Compound, Space group, Case, Functional, Result
ordered Si0.5Sn0.5, F-43m, "+2% uniaxial strain along [111], other dimensions held", PBE, average nearest-neighbour interatomic distance 2.640 Å; minimum distance from Si to its nearest neighbors 2.640 Å; first-shell Si bond distance (max.) 2.663 Å
zinc-blende CdTe, -, "+1.6% uniaxial strain along [001], other dimensions held", PBE, average nearest-neighbour interatomic distance 2.871 Å; minimum distance from Te to its nearest neighbors 2.871 Å; first-shell Te bond distance (max.) 2.871 Å
YbGeP2, P3m1, on the lattice of EuGeP2, PBEsol, average nearest-neighbour interatomic distance 2.403 Å; mean Yb-site bond distance (CN = 4) 2.742 Å
ScB5N6, P3m1, on the lattice of AlB5N6, PBE, average nearest-neighbour interatomic distance 1.561 Å; mean Sc-site bond distance (CN = 4) 1.930 Å